Simulation summary

[DFT (PBEsol)] hcp Zr (11-25)[1-100] symmetric tilt grain boundary (remark: the same calculation in r2SCAN missed its lab check; may depend on the cell's size; the boundary is a wide layer): GB energy = 0.664 J/m²